With vdW-DF2, we obtain for a (010)-oriented surface of ScIn3S6 (P21/m) (thickness t = 5.7 Å) an electron affinity (EA) of 5.57 eV.